Computed values

r2SCAN+rVV10 run on Ba2CuO2I (space group R-3m), (0001) surface finished: surface formation energy = 0.52 J/m2
r²SCAN run on Ca2MgIr2 (space group Immm), (112)-oriented surface finished: surface formation energy = 1.00 J/m2
r²SCAN run on LiIrIn2 (space group Fm-3m), (111) surface, another cut finished: surface formation energy = 0.92 J/m2
r2SCAN+rVV10 run on hP12-WB2 (space group P63/mmc), (10-12)-oriented surface finished: surface formation energy = 2.77 J/m2